DFT results

Calculations on ThCCl in C2/m with r2SCAN+D4 yield an elongation of the equilibrium shape of 1.17, a flatness of the equilibrium shape of 8.469, a share of the equilibrium shape on its main form of face of 82 %, a mean surface energy of the equilibrium shape of 0.25 J/m² and a sphericity of the equilibrium shape of 0.46.

With r2SCAN+rVV10, we obtain for Rb2HfSi3O9 (10-10) in P63/m a semilocal electron affinity of 1.18 eV and a semilocal ionisation energy of 6.79 eV.

Calculations on Th4PdAg in I422 with r²SCAN yield a density of 11.59 g/cm³, an energy above competing phases of 18 meV/atom, a cohesive energy of 5.40 eV/atom and a states at Fermi level of 1.01 per eV per atom.

Calculations on Co2PdTa4Se12 in C2/m with r2SCAN+rVV10 yield a volume of 21.4 Å³/atom.